DFT results

Within TPSS, Ba2TaNbO6 [Fm-3m] is found to have a density of states within about 0.4 eV of the Fermi level of 0.266 states/eV per atom. Within r²SCAN, MoAl4 [I4/m, tetragonal] is found to have a density of states within about 0.2 eV of the Fermi level of 0.478 states/eV per atom, a Drude plasma energy (mean over directions) of 2.693 eV, a Drude plasma energy (in the basal plane) of 2.745 eV, a Drude plasma energy (along c) of 2.587 eV, a resistivity times mean free path, ρλ (mean over directions) of 21.86 10⁻¹⁶ Ω m² and a resistivity times mean free path, ρλ (in the basal plane) of 20.66 10⁻¹⁶ Ω m².